Computed values

compound  system  theory  remark  result
dissociation of adsorbed BH into adsorbed B and H on Mo(110) with 10.7 preadsorbed F atoms per nm²  1.12 nm² cell  harmonic transition-state theory on r2SCAN+rVV10//rev-vdW-DF2  the same calculation in rev-vdW-DF2 missed its lab check on clean surfaces' barriers; the layer has a lower arrangement that the search missed; the barrier may be too high, as the path starts above the reactants' lowest state  log10 of the reverse rate constant in s⁻¹ at 300 °C, per site at unit coverages 8.6
reaction HCl* → Cl* + H* on Si-terminated tetragonal MoSi2(112) precovered with 8.1 Cl per nm²  1.24 nm² cell  harmonic transition-state theory on optB88-vdW//rev-vdW-DF2  the same calculation in rev-vdW-DF2 missed its lab check on clean surfaces' barriers; the surface itself rearranges; the layer has a lower arrangement that the search missed; counts from the reactant's rearranged layer; the top may be too high, as its layer is in a higher form than the reactant's; may include a further rebuilding of the surface  log10 of the reverse rate constant in s⁻¹ at 300 °C, per site at unit coverages 3.5
the reaction Al(CH3)2* + CuCl* → Al(CH3)2Cl* + Cu* on Cu(111)  -  harmonic transition-state theory on r2SCAN+rVV10//rev-vdW-DF2  the same calculation in rev-vdW-DF2 missed its lab check on barriers; the path may rise further; only an estimate, as no saddle converged  log10 of the reverse rate constant in s⁻¹ at 300 °C, per site at unit coverages 12.8
Al(CH₃)₃* + RhCl(CO)₂* → Al(CH₃)₃Cl* + Rh(CO)₂* step on the (110) surface of RhAl with mixed Al/Rh termination  -  harmonic transition-state theory on r2SCAN+rVV10//rev-vdW-DF2  the same calculation in rev-vdW-DF2 missed its lab check on barriers; a pose with a barely broken bond is lower  log10 of the reverse rate constant in s⁻¹ at 300 °C, per site at unit coverages 8.3
AlH(CH₃)₂I* → Al(CH₃)₂I* + H* on the Al-terminated Al₃Ti(110) surface  -  harmonic transition-state theory on rev-vdW-DF2  this method missed its lab check on barriers; an adsorbate has partly split  log10 of the reverse rate constant in s⁻¹ at 300 °C, per site at unit coverages 12.4
decomposition of adsorbed SiCl₂N(C(CH₃)(NCH₃))(CH₃) to adsorbed N,N'-dimethylacetamidinate and adsorbed SiCl₂ over the Ru/Si-terminated (110) surface of RuSi in the CsCl structure  Me-amd: N,N'-dimethylacetamidinate  harmonic transition-state theory on RPBE//rev-vdW-DF2  a lower minimum than the products' lies just after the saddle  log10 of the reverse rate constant in s⁻¹ at 300 °C, per site at unit coverages 8.3
reaction Al(EtCp)I2* → Al(EtCp)I* + I* on Al/Co-terminated CoAl(110)  -  harmonic transition-state theory on rev-vdW-DF2  this method missed its lab check on barriers; the barrier may be far too high, as the path may not begin at the reactant's lowest pose  log10 of the reverse rate constant in s⁻¹ at 300 °C, per site at unit coverages 6.3; log10 of the reactive sticking coefficient at 300 °C 0.0
*CO₂ → *CO + *O on Rh(211) predosed with oxygen to 15.0 atoms nm⁻²  1.07 nm² cell  harmonic transition-state theory on optB88-vdW//rev-vdW-DF2  the same calculation in rev-vdW-DF2 missed its lab check on clean surfaces' barriers; an adsorbed state may be short-lived; the barrier may be too high, as the path starts above the reactants' lowest state; the layer rearranges into a higher form than its reference, and a lower one may exist; the search may have missed a lower arrangement of the layer  log10 of the reverse rate constant in s⁻¹ at 300 °C, per site at unit coverages 8.0
elementary step WCl₆* + Al* → WCl₅* + AlCl* on W(110)  -  harmonic transition-state theory on RPBE//rev-vdW-DF2  the saddle is mainly another motion than the bond's breaking; further bonds break past the saddle  log10 of the reverse rate constant in s⁻¹ at 300 °C, per site at unit coverages -18.1
reaction Pt(MeCp)(CH3)3* → Pt(cyclo[C(CH2)CHCHCHCH])(CH3)3* + H* on Si-terminated PtSi(011) (axes b < a < c)  -  harmonic transition-state theory on r2SCAN+rVV10//rev-vdW-DF2  the same calculation in rev-vdW-DF2 missed its lab check on barriers; a pose with a barely broken bond is lower  log10 of the reverse rate constant in s⁻¹ at 300 °C, per site at unit coverages -2.7
decomposition of adsorbed Ru(PF₂)₂(PF₃) to adsorbed Ru(PF₂)(PF₃) and adsorbed PF₂ on the Ru(0001) surface  -  harmonic transition-state theory on optB88-vdW//rev-vdW-DF2  the same calculation in rev-vdW-DF2 missed its lab check on barriers  log10 of the reverse rate constant in s⁻¹ at 300 °C, per site at unit coverages 8.0
reaction Co(NO)* → Co* + NO* on Co/Si-terminated CoSi(100) precovered with 15.4 Si per nm²  1.17 nm² cell  harmonic transition-state theory on optB88-vdW//rev-vdW-DF2  the same calculation in rev-vdW-DF2 missed its lab check on clean surfaces' barriers; the surface itself rearranges; the layer rearranges into a higher form than its reference, and a lower one may exist; the program warned about an electronic state  log10 of the reverse rate constant in s⁻¹ at 300 °C, per site at unit coverages -2.6
SiHOCH(CH₂N(CH₃)₂)(CH₃)* → SiH* + dmap* on the Ni/Si-terminated NiSi(111) surface  dmap: 1-dimethylamino-2-propoxide  harmonic transition-state theory on RPBE//rev-vdW-DF2  the saddle has no imaginary mode on a rigid slab; the barrier may be too low, as DFT didn't follow the whole path  log10 of the reverse rate constant in s⁻¹ at 300 °C, per site at unit coverages 1.5
SiCl₃N(C(CH₃)(NCH(CH₃)₂))(CH(CH₃)₂)* → SiCl₂N(C(CH₃)(NCH(CH₃)₂))(CH(CH₃)₂)* + Cl* on Si-terminated NiSi₂(111)  -  harmonic transition-state theory on r2SCAN+rVV10//rev-vdW-DF2  the same calculation in rev-vdW-DF2 missed its lab check on barriers; the saddle is mainly another motion than the bond's breaking  log10 of the reverse rate constant in s⁻¹ at 300 °C, per site at unit coverages -5.5; log10 of the reactive sticking coefficient at 300 °C -9.8
Al(CH₃CH(CH₂)CH₃)2* + TaCl₅* → Al(CH₃CH(CH₂)CH₃)2Cl* + TaCl₄* on the Al-terminated Al₃Ta(110) surface  -  harmonic transition-state theory on rev-vdW-DF2  this method missed its lab check on barriers; a pose with a barely broken bond is lower; the program warned about an electronic state  log10 of the reverse rate constant in s⁻¹ at 300 °C, per site at unit coverages -0.2
SiH₃I* -> SiH₃* + I* on RhSi(011) with the MnP structure, Si-terminated, in the b < a < c setting  -  harmonic transition-state theory on optB88-vdW//rev-vdW-DF2  the same calculation in rev-vdW-DF2 missed its lab check on barriers; no saddle was found on the path  log10 of the reverse rate constant in s⁻¹ at 300 °C, per site at unit coverages 3.0; log10 of the reactive sticking coefficient at 300 °C 0.0